{"formula": "MoTi2C3(001) surface", "sg": "Pnma, orthorhombic", "case": "4.6 Å film", "xc": "HSE06", "remark": "doubtful: it includes the strain energy of another functional's geometry", "surface energy [J/m2]": 3.74}